{"formula": "C18H30Ag6N4O18S2", "sg": "P-1", "xc": "r²SCAN+rVV10 shifted to the HSE06 gap", "lowest photon energy with direct absorption coefficient α_dir ≥ 1 μm⁻¹ [eV]": 3.13, "computed absorption edge offset above E_g [eV]": 0.11, "lowest photon energy with direct absorption coefficient α_dir ≥ 10 μm⁻¹ [eV]": 4.02, "α_dir(589 nm) [per μm]": 0.00, "limiting efficiency of a 0.5-micrometre-thick solar cell based on the direct absorption spectrum [%]": 2.4}
{"formula": "AlAg2NaF6", "sg": "R-3", "xc": "r2SCAN meta-GGA", "enthalpy of formation [eV/atom]": -2.65}
{"formula": "PuIn2NiO8", "sg": "C2/m", "xc": "r²SCAN+U", "size of the spin moment per nickel atom with spin-orbit interaction included [Bohr magnetons]": 1.06, "size of the spin moment per plutonium atom with spin-orbit interaction included [Bohr magnetons]": 1.00}
{"formula": "ordered Ba0.5Sr0.5S", "sg": "P63/mmc", "xc": "r²SCAN+rVV10 shifted to the HSE06 gap", "index of refraction at 589 nm for light polarized perpendicular to the c-axis": 2.18, "refractive index along the c axis at 589 nm": 2.23}